Rb2NaRhF6 (space group Fm-3m); r2SCAN; energy spacing of the two uppermost valence bands 0.00 eV
C2H2BF3IN (space group P21/c); r2SCAN+rVV10; energy spacing of the two uppermost valence bands 0.00 eV
NaLi6BiO6 (space group R-3m); r2SCAN; energy spacing of the two uppermost valence bands 0.02 eV
Ba2Pt3O8 (space group R-3m); r2SCAN; energy spacing of the two uppermost valence bands 1.11 eV
CrZr6I12 (space group R-3); r2SCAN+rVV10; energy spacing of the two uppermost valence bands 0.00 eV
SrLaAuTe2Se (space group Cmcm); r2SCAN+rVV10; energy spacing of the two uppermost valence bands 0.00 eV
KTlGa2Cl8 (space group R-3); r2SCAN+rVV10; energy spacing of the two uppermost valence bands 0.00 eV
HgBr2·H2O (space group Cmc21); r2SCAN+rVV10; energy spacing of the two uppermost valence bands 0.06 eV
RbNaSn2As2 (space group P3m1); r2SCAN+rVV10; energy spacing of the two uppermost valence bands 0.73 eV
Rb2Te2 (space group P-62m); r2SCAN+rVV10; energy spacing of the two uppermost valence bands 0.00 eV
Tl3PmSe3 (space group P21/m); r2SCAN+rVV10; energy spacing of the two uppermost valence bands 0.16 eV
CuGaIBr3 (space group P1); r2SCAN+rVV10; energy spacing of the two uppermost valence bands 0.01 eV
SrTeSe2 (space group Pmn21); r2SCAN+rVV10; energy spacing of the two uppermost valence bands 0.33 eV
Cu2HgSiTe3Se (space group Cm); r2SCAN+rVV10; energy spacing of the two uppermost valence bands 0.05 eV
C7H5Br2NS (space group P21/c); r2SCAN+rVV10; energy spacing of the two uppermost valence bands 0.00 eV
BaCuP (space group P-6m2); r2SCAN; energy spacing of the two uppermost valence bands 0.00 eV
KThBr5 (space group Cmcm); r2SCAN+rVV10; energy spacing of the two uppermost valence bands 0.00 eV
CaAtF (space group P4/nmm); r2SCAN+rVV10; energy spacing of the two uppermost valence bands 0.00 eV
BaAgVS4 (space group P21/m); r2SCAN+rVV10; energy spacing of the two uppermost valence bands 0.00 eV
C8H8Br2O6 (space group P21/c); r2SCAN+rVV10; energy spacing of the two uppermost valence bands 0.00 eV
TlIn2Br3 (space group P21/m); r2SCAN+rVV10; energy spacing of the two uppermost valence bands 0.04 eV
AgSiF5 (space group C2/c); r2SCAN; energy spacing of the two uppermost valence bands 0.00 eV
SrAl2Si2O8 (space group P21/c); r2SCAN; energy spacing of the two uppermost valence bands 0.00 eV
Pb2HgI4 (space group R-3m); r2SCAN+rVV10; energy spacing of the two uppermost valence bands 0.51 eV